{"formula": "trigonal In2B4As3N3", "sg": "P3m1, no. 156", "xc": "DFT-LDA", "calculated energy band gap [eV]": 0.00}
{"formula": "tetragonal Sc2InGaN4", "sg": "P4mm, no. 99", "xc": "evGW0@r2SCAN", "calculated energy band gap [eV]": 1.66}
{"formula": "monoclinic Ba2SeSI2", "sg": "C2, no. 5", "xc": "GGA-PBEsol", "calculated energy band gap [eV]": 0.88}
{"formula": "monoclinic Sr2CuAgAl4Si2", "sg": "C2, no. 5", "xc": "DFT-LDA", "calculated energy band gap [eV]": 0.00}
{"formula": "TeS2", "sg": "C2", "xc": "HSE06+D3(BJ)", "calculated energy band gap [eV]": 1.69}
{"formula": "hexagonal Zr2Se", "sg": "P63/mmc, no. 194", "xc": "WC", "calculated energy band gap [eV]": 0.00}
{"formula": "tetragonal Hf2Ag", "sg": "I4/mmm, no. 139", "case": "with the lattice vectors of Ti2Ag", "xc": "AM05", "calculated energy band gap [eV]": 0.00}
{"formula": "Ca2LaNbO6", "sg": "R-3", "xc": "WC", "calculated energy band gap [eV]": 3.35}
{"formula": "rhombohedral In2Al3N5", "sg": "R3m, no. 160", "case": "external pressure of 10 GPa", "xc": "DSH+SOC", "calculated energy band gap [eV]": 2.68}
{"formula": "monoclinic Mg4VSbAs6", "sg": "Cm, no. 8", "xc": "GGA-PBEsol", "calculated energy band gap [eV]": 0.00}
{"formula": "tetragonal ZrPtPdZn", "sg": "I-4m2, no. 119", "xc": "HISS", "calculated energy band gap [eV]": 0.00}
{"formula": "hexagonal SrPd2In", "sg": "P63/mmc, no. 194", "case": "under uniaxial strain of +0.5% in the [11-20] direction", "xc": "GGA-PBEsol", "calculated energy band gap [eV]": 0.00}
{"formula": "MgHg2Zn3Te6", "sg": "P3m1", "xc": "HSE06 hybrid DFT", "calculated energy band gap [eV]": 1.14}
{"formula": "tetragonal Ti3Au", "sg": "P4/mmm, no. 123", "case": "(001) biaxial strain, ε = -1%", "observed": "unstrained Ti3Au (A15, Pm-3n): band gap 0 eV (a metal, no gap)", "xc": "HSE06 hybrid DFT", "calculated energy band gap [eV]": 0.00}
{"formula": "Cd3ZnSeTe3", "sg": "R3m", "case": "-2.25% biaxial strain in the (10-10) plane", "xc": "HSE06 hybrid DFT", "calculated energy band gap [eV]": 1.25}
{"formula": "tetragonal Cu3Sc3SiSe8", "sg": "P-4, no. 81", "case": "-3.6% (001) biaxial strain, out-of-plane dimension fixed", "xc": "HSE06 hybrid DFT", "calculated energy band gap [eV]": 2.28}
{"formula": "orthorhombic MgInZn2", "sg": "Cmmm, no. 65", "xc": "DFT-LDA", "calculated energy band gap [eV]": 0.00}
{"formula": "tetragonal BaSr3Te4", "sg": "P4/mmm, no. 123", "xc": "r2SCAN+D4", "calculated energy band gap [eV]": 2.03}
{"formula": "orthorhombic TiTaSi4", "sg": "F222, no. 22", "xc": "PBEsol+DMFT", "calculated energy band gap [eV]": 0.00}
{"formula": "orthorhombic Cs3NbO2S2", "sg": "Imm2, no. 44", "xc": "HSE06 hybrid DFT", "calculated energy band gap [eV]": 4.02}
{"formula": "trigonal Ti2Os", "sg": "P-3m1, no. 164", "xc": "WC", "calculated energy band gap [eV]": 0.00}
{"formula": "tetragonal Y2LuAlO", "sg": "P4/mmm, no. 123", "xc": "HSE06 hybrid DFT", "calculated energy band gap [eV]": 0.00}
{"formula": "rhombohedral Y2Sc2AlN5", "sg": "R-3m, no. 166", "xc": "r2SCAN+rVV10", "calculated energy band gap [eV]": 0.55}
{"formula": "monoclinic CsTl2TaO4", "sg": "Cm, no. 8", "xc": "TPSSh", "calculated energy band gap [eV]": 4.01}